* Σ9 (111)/($\bar{1}$$\bar{1}$5) asymmetric tilt CSL boundary about the [1$\bar{1}$0] axis in fcc Rh: r²SCAN (remark: this method missed its lab check) grain boundary energy per unit area 1.243 J/m², V$_{exc}$/A 0.22 angstrom
* Σ59 (7-13)[11-2] symmetric tilt grain boundary in diamond-cubic Ge: HSE (remark: not checked against measurements) grain boundary energy per unit area 0.634 J/m²
* Sigma-3 (33$\bar{1}$)/(1 1 13)[1$\bar{1}$0] asymmetric tilt grain boundary in face-centered cubic Cu: RPBE (remark: the same calculation in r2SCAN missed its lab check) grain boundary energy per unit area 0.467 J/m²
* Σ3 (774)/(558) [1$\bar{1}$0] asymmetric tilt GB in bcc Ta: RPBE (remark: the same calculation in r2SCAN missed its lab check; may depend on the cell's size) grain boundary energy per unit area 1.221 J/m²
* Σ59 (553)[1-10] symmetric tilt grain boundary in bcc W: r²SCAN (remark: this method missed its lab check) grain boundary energy per unit area 2.872 J/m², excess volume divided by interface area, δV 0.29 angstrom
* Σ99(771)[1$\bar{1}$0] symmetric tilt CSL boundary in face-centred cubic Al: r²SCAN (remark: this method missed its lab check) grain boundary energy per unit area 0.450 J/m², V$_{exc}$/A 0.27 angstrom
* the asymmetric 27.8° grain boundary (2 -8 7)/(-10 4 1) (Σ13) in fcc Ir: RPBE (remark: not checked against measurements) grain boundary energy per unit area 1.53 J/m²
* Σ21 (4-21)[11-2] symmetric tilt grain boundary in CsCl-type RuAl: r²SCAN (remark: not checked against measurements) grain boundary energy per unit area 1.715 J/m², excess volume divided by interface area, δV 0.39 angstrom
* the (104)[010] symmetric tilt grain boundary in C11b MoSi2: RPBE (remark: not checked against measurements) grain boundary energy per unit area 1.597 J/m²
* (11-22) twin boundary in WC-type WC: r²SCAN (remark: not checked against measurements) grain boundary energy per unit area 3.579 J/m², excess volume divided by interface area, δV 0.13 angstrom
* (32$\bar{5}$1) twin boundary in WC-type TaN: GGA-PBEsol (remark: not checked against measurements) grain boundary energy per unit area 2.974 J/m²
* Σ7 (111) twist grain boundary in rock-salt TiN: RPBE (remark: not checked against measurements) grain boundary energy per unit area 1.507 J/m²
* Σ3 (552)/(112) [1$\bar{1}$0] asymmetric tilt GB in bcc Mo: RPBE (remark: the same calculation in r2SCAN missed its lab check) grain boundary energy per unit area 1.733 J/m²
* the (112)[1-10] symmetric tilt grain boundary in rutile TiO2: HSE (remark: not checked against measurements; may depend on the cell's size) grain boundary energy per unit area 0.812 J/m²
* (20-23)[1-210] symmetric tilt grain boundary in AlB2-type TiB2: GGA-PBEsol (remark: not checked against measurements) grain boundary energy per unit area 3.446 J/m²
* Σ9 (114)[1-10] symmetric tilt grain boundary in rock-salt MgO: HSE (remark: not checked against measurements) grain boundary energy per unit area 2.268 J/m²
* Σ35 (513)[11-2] symmetric tilt grain boundary in fcc Ag: GGA-PBEsol (remark: the same calculation in r2SCAN missed its lab check) grain boundary energy per unit area 0.548 J/m²
* Σ33(225)[1$\bar{1}$0] symmetric tilt GB in fcc Au: GGA-PBEsol (remark: the same calculation in r2SCAN missed its lab check; a lower structure may exist; may depend on the cell's size) grain boundary energy per unit area 0.342 J/m²
* Σ17 (410)[001] symmetric tilt grain boundary in fluorite CoSi2: r²SCAN (remark: not checked against measurements; a lower structure may exist) grain boundary energy per unit area 1.229 J/m², excess volume divided by interface area, δV 0.21 angstrom
* Σ75 (7-51)[11-2] symmetric tilt grain boundary in diamond-cubic Si: HSE (remark: not checked against measurements) grain boundary energy per unit area 0.498 J/m²
* hcp Ru (10$\bar{1}$9)[1$\bar{2}$10] symmetric tilt grain boundary: RPBE (remark: the same calculation in r2SCAN missed its lab check) grain boundary energy per unit area 1.644 J/m²
* the (012) twin boundary in monoclinic HfO2: HSE (remark: not checked against measurements; a lower structure may exist; may depend on the cell's size; the boundary is a wide layer) grain boundary energy per unit area 1.518 J/m²
* β-Ga$_{2}$O$_{3}$ twin boundary with twin plane (111): HSE (remark: not checked against measurements) grain boundary energy per unit area 0.779 J/m²
* asymmetric 35.4° grain boundary (1 -4 1)/(-11 -4 5) (Σ27) in CsCl-type NiAl: GGA-PBEsol (remark: not checked against measurements) grain boundary energy per unit area 1.28 J/m²
* (011) twin boundary in the C54 phase of TiSi$_{2}$, with a the shortest axis and c the longest: r²SCAN (remark: not checked against measurements) grain boundary energy per unit area 0.273 J/m², excess volume divided by interface area, δV 0.12 angstrom
* the (31-42) twin boundary in WC-type MoP: r²SCAN (remark: not checked against measurements) grain boundary energy per unit area 1.900 J/m², V$_{exc}$/A 0.28 angstrom
* the (11-24)[1-100] symmetric tilt grain boundary in hcp Hf: r²SCAN (remark: this method missed its lab check; may include another fault beside the boundary; a lower structure may exist; may depend on the cell's size; the boundary is a wide layer) grain boundary energy per unit area 0.623 J/m², excess volume divided by interface area, δV 0.14 angstrom
* asymmetric 29° grain boundary (3 -1 0)/(-1 1 0) in δ-Ni2Si: r²SCAN (remark: not checked against measurements; may depend on the cell's size) grain boundary energy per unit area 0.98 J/m²
* Sigma 3 (11$\bar{1}$)/($\bar{1}$$\bar{1}$5)[1$\bar{1}$0] asymmetrical tilt GB in ZrN with the NaCl structure: GGA-PBEsol (remark: not checked against measurements; a lower structure may exist) grain boundary energy per unit area 2.442 J/m²
* Σ3(774)/(558)[1$\bar{1}$0] asymmetric tilt GB in bcc Nb: r²SCAN (remark: this method missed its lab check; may depend on the cell's size) grain boundary energy per unit area 1.251 J/m², excess volume divided by interface area, δV 0.15 angstrom
* Σ3 (11-1)/(-1-15)[1-10] asymmetric tilt grain boundary in L12 Al3Sc: RPBE (remark: not checked against measurements) grain boundary energy per unit area 0.710 J/m²
* the asymmetric 48.9° grain boundary (1 -4 0)/(-10 -2 7) (Σ51) in CsCl-type ScAl: RPBE (remark: not checked against measurements; a lower structure may exist; may depend on the cell's size) grain boundary energy per unit area 0.62 J/m²